Calculated properties

SiO2 on Si(001), Si dangling bond (backed by three Si, a model of the Pb1 centre) near the interface, 0.6 Å into the Si from interface 2, total charge 0, reaction: Si-H → bare Si + H in a nearby bond / r2SCAN + harmonic transition-state theory (remark: one path at one site in one model; only H's modes are counted; no tunnelling; the same calculation in HSE06 missed its lab check) / hydrogen/deuterium rate ratio of the forward reaction at 125 °C 2.0 / hydrogen/deuterium rate ratio of the forward reaction at 400 °C 1.6 / kr,H/kr,D at 125 °C 1.9 / kr,H/kr,D at 400 °C 1.6